Formula & Space group & System & Method & Result \\
\hline
CaMg2Rh & Pnma & (010) surface, 7.8 Å film & DFT-PBEsol & surface energy 0.91 J/m² \\
Al$_{5}$Rh$_{6}$Hf & C2/m, no. 12 & - & DFT-PBEsol & density of states within about 0.4 eV of the Fermi level 0.376 states/eV per atom \\